Simulation summary

transition-state theory on rev-vdW-DF2//r2SCAN+rVV10 predicts that the etch step F2(g) → F (on a further Si and a further Si) + F (on the site's own Si), with the surface's Si-Si parted (the first reaction of F2 near the Si-Si back bond of (*Si)2SiF2; once the site has reacted with 1 F2) on silicon (100)-(2×1) with a single fluorine on each dimer atom (1.18 nm² cell) (remark: r2SCAN+rVV10 missed its lab check on barriers; another bond may react more easily; the saddle may be that of another motion) has a log10 of the rate of crossing the barrier in s⁻¹ (from the gas at 1 Torr, per free site, 25 °C) of 3.4, a log10 of the rate of crossing the barrier in s⁻¹ (from the gas at 1 Torr, per free site, 250 °C) of 3.3, a log10 of the rate of crossing the barrier in s⁻¹ (from the gas at 1 Torr, per free site, 600 °C) of 3.4 and a log10 of the rate constant of crossing the barrier in s⁻¹ (from the adsorbed state, 25 °C) of 11.4.
transition-state theory on rev-vdW-DF2//r2SCAN+rVV10 gives the etch step (*O)2SiF2 + PF3(g) → (*O)SiF3 + *OPF2 (PF3 breaking the Si-O back bond; once the site has reacted with 1 HF) on α-cristobalite SiO2(101) with 4.9 single silanols per nm² (1.63 nm² cell) (remark: r2SCAN+rVV10 missed its lab check on barriers) a log10 of the rate of crossing the barrier in s⁻¹ (from the gas at 1 Torr, per free site, 25 °C) of -27.1, a log10 of the rate of crossing the barrier in s⁻¹ (from the gas at 1 Torr, per free site, 250 °C) of -15.4, a log10 of the rate of crossing the barrier in s⁻¹ (from the gas at 1 Torr, per free site, 600 °C) of -9.0, a log10 of the rate constant of crossing the barrier in s⁻¹ (from the adsorbed state, 25 °C) of -19.9, a log10 of the rate constant of crossing the barrier in s⁻¹ (from the adsorbed state, 250 °C) of -6.9 and a log10 of the rate constant of crossing the barrier in s⁻¹ (from the adsorbed state, 600 °C) of -0.1.